Calculated properties

Calculations on the reaction CH3O3S* → CH3O2S* + O* at a full inhibitor layer of methanesulfonic acid (bound by MeSO3H → CH3SO3* + ½ H2; 5.4 per nm²) on Cu(111) (clean surface) (1.48 nm² supercell) with r²SCAN+rVV10 (remark: other bonds change too) yield a d<sub>TS</sub>(S–O) of the bond cleaved in the reaction of 1.99 Å, a lower limit on the imaginary-mode wavenumber at the TS of 460 cm⁻¹ and a zero-point energy change from the reactant state to the transition state of -0.08 eV.

With r²SCAN+rVV10, we obtain for the band of the twist of NH2 bonded to Hf and Si (the higher in wavenumber of 2 such; one mode per cell) at the reacting site after the step N-H* + HfCl4 → N-HfCl3* + HCl on α-cristobalite SiO<sub>2</sub>(101) with a surface NH<sub>2</sub> density of 4.9 nm⁻² (cell area 1.6 nm²) (remark: not checked against measurements; one of several forms of this termination; the product may have lower forms) a per-cell infrared absorption intensity for light polarized normal to the surface of 9.7 km/mol.

With r²SCAN+rVV10, we obtain for antipolar orthorhombic (Pbca) ZrO<sub>2</sub> doped with 6.25 cat.% Al, charge-compensated by oxygen vacancies on 1.56% of the O sites (fully relaxed Zr<sub>30</sub>Al<sub>2</sub>O<sub>63</sub> supercell, one special quasi-random structure) an average volume per cation of 33.31 Å³.

With r²SCAN ΔSCF on r²SCAN+rVV10 geometries, we obtain for a C atom (bonded to H and 2 C; one of 5 alike) of intact adsorbed benzene on bare α-Al2O3(0001) (coverage 0.73 per nm²) a C 1s core-level binding energy (CLBE, from the surface's pre-adsorption vacuum level, aligned to one measured peak) of 290.40 eV.